| formula | case | functional | remark | result |
|---|---|---|---|---|
| gas-phase reaction InCl2(acac) → InCl(acac) + Cl | acac: acetylacetonato | r²SCAN-D4//PBE0-D3(BJ) | not checked against measurements | bond dissociation enthalpy at 298 K 382.2 kJ mol⁻¹ |
| rearranged form of amorphous InGaZnO4 with OH, after replacing 0.9 OH per nm² by Cl | reaction OH(surface) + HCl(g) → Cl(surface) + H2O(g), 1.16 nm² cell | RPBE//r²SCAN+rVV10 | not checked against measurements; one patch of a glass that a learned potential made | integral reaction energy at this coverage, averaged from zero coverage -0.96 eV |
| gas-phase reaction Co(EtCp)2 → Co + [CH3][CH2][C]1[CH][CH][CH][CH]1[CH]1[CH][CH][CH][C]1[CH2][CH3] | - | ωB97M-V//PBE0-D3(BJ) | not checked against measurements; a ground state's spin is unsure | molar reaction enthalpy at 298 K 378.0 kJ mol⁻¹ |
| Si₂₈B₂₄N₅₄C₈H₁₀ model of amorphous SiBCN with 8 at.% hydrogen | reaction Si-N + H2 → Si-H + H-N of one molecule with one Si-N bond, one reaction site selected for a low transition state, bond length 1.97 Å, 4 N on the attacked Si, 1 B and 3 Si on the leaving N, angles to that bond at N of 82°, 106° and 126° | r²SCAN+rVV10 | this method missed its lab check on reaction energies; the glass is a bond-switching model; this glass's gap and easiest reactions may be those of defects | Δ_rE relative to the infinitely separated molecule and glass, negative if exoergic -0.05 eV |
| isolated Tc⁰–Bi⁰ atom pair | lowest-lying state found, classical elastic scattering, repulsive part of the interaction, Bi initially at rest, vs. Tc lab kinetic energy | scalar-relativistic r²SCAN | not checked against measurements | nuclear stopping cross section per target atom at a projectile energy of 147 eV 373 eV Å²; nuclear stopping cross section per target atom at a projectile energy of 441 eV 719 eV Å²; nuclear stopping cross section per target atom at a projectile energy of 1468 eV 1360 eV Å²; nuclear stopping cross section per target atom at a projectile energy of 4405 eV 2290 eV Å² |
| bare NiSi(010), in the setting Pnma, whose b is the shortest axis | surface Ni atom (bonded to 4 Si, and to C and Al of the adsorbate; 0.3 Å above the adsorbate-free surface's top heavy atom) beside intact adsorbed AlMe2Cl, coverage 0.89 per nm² | r²SCAN ΔSCF on r²SCAN+rVV10 geometries | its lab check passed, but had no case like this; the thin slab distorts; the surface is metastable, as it has a lower form; at best metastable, as a reacted form is lower | binding energy offset of the nickel 2p3/2 photoemission peak from the substrate's own peak -0.61 eV; Ni 2p3/2 core-level shift excluding final-state screening, relative to the same line of the substrate -0.62 eV; relaxation contribution to the Ni 2p3/2 chemical shift with respect to the substrate peak 0.01 eV |
| amorphous oxide with a metal composition of In:Ga:Zn = 5:1:6 | In atom (bonded to 6 O; 3.91 Å from the defect) at an O vacancy holding one H (charge +1; as H on metal; the missing O was bonded to 1 In and 3 Zn; nearest metals Zn at 1.8 Å, In at 2.1 Å, Zn at 2.4 Å, Zn at 2.4 Å and In at 3.6 Å) | r2SCAN | not checked against measurements; a learned potential made the glass; without the cell's charged background, about 0.2 eV higher per unit of positive charge; with the core hole its sign may differ | In 1s binding energy shift in the initial-state approximation, relative to the In mean in the pristine film -0.50 eV; change in the atom's initial-state In 1s binding energy on introducing the defect -0.02 eV |
| clean W(110) | butanethiol adsorbed, 1.13 nm² supercell | transition-state theory on r²SCAN+rVV10 | - | activation energy for molecular desorption from the Arrhenius equation at 250 °C 2.08 eV; log10 of the frequency factor for molecular desorption in s⁻¹ at 250 °C 18.3; base-10 logarithm of the rate constant for desorption of the intact molecule in s⁻¹ at 150 °C -6.5; base-10 logarithm of the rate constant for desorption of the intact molecule in s⁻¹ at 250 °C -1.8; base-10 logarithm of the rate constant for desorption of the intact molecule in s⁻¹ at 350 °C 1.4; base-10 logarithm of the rate constant for desorption of the intact molecule in s⁻¹ at 450 °C 3.7 |
| monoclinic hafnium dioxide | defect pair of Mg on the Hf site and a vacancy on the O sublattice, charge +1, spin 1/2, on the O site with 3 Hf at a mean 2.08 Å, about C1 symmetry, nucleus: Hf with 7 O at 2.02 to 2.24 Å, 2.18 Å from the atom with the most spin | HSE06 | this charge is never the stable one | net unpaired spin inside the atomic Voronoi polyhedron -0.010 electrons; N_p↑ − N_p↓ in the atom's PAW sphere -0.001 electrons; d contribution to the site's PAW-sphere spin magnetisation -0.010 electrons |
| H/Si₀.₅Ge₀.₅(100)-(2×1) (1 H per dimer atom) + HCl (1.6 nm⁻²) | recoil ejection of SiH2 from the surface, kick along the outward normal to the group SiH2 as a whole, which has 1 Si-Si and 1 Si-Ge bonds to the surface and whose Si lies 1.87 Å below the highest atom, 1.22 nm² cell at 0 K, one trajectory after a recoil of 5.673 eV | r²SCAN molecular dynamics | - | largest force drawing SiH₂ back toward the surface 3.48 eV/Å; SiH₂ height relative to its initial position at maximum force 0.96 Å; outgoing polar angle θ_out of SiH₂ at the point of escape 24 °; in-plane centre-of-mass kinetic energy of the SiH₂ group as it comes free 0.02 eV; rotational and vibrational kinetic energy of SiH₂ on leaving the surface 0.08 eV; kinetic energy of the substrate when the SiH₂ group clears the surface 0.50 eV |
| isolated Li⁰–Na⁰ atom pair | ΔE = E_pair − ΣE_atom, lowest electronic state identified | scalar-relativistic r²SCAN | not checked against measurements | interaction potential at an internuclear distance of 0.05 Å 6909.6 eV; interaction potential at an internuclear distance of 0.07 Å 4444.6 eV; interaction potential at an internuclear distance of 0.1 Å 2684.4 eV; interaction potential at an internuclear distance of 0.125 Å 1902.0 eV; interaction potential at an internuclear distance of 0.15 Å 1403.6 eV; interaction potential at an internuclear distance of 0.2 Å 829.9 eV |
| (OH + H)/AlN(10-10) (1 OH per top Al site, 1 H per top N site) | etch step *Al + *OH + HBr(g) → *Al-Br + H2O(g) (HBr turning OH into H2O), 0.93 nm² surface cell | r²SCAN+rVV10 | the surface is metastable, as it has a lower form | outward dipole difference per cell, μ_final − μ_initial, between the surfaces after and before the step, with any gaseous product desorbed -0.18 e Å |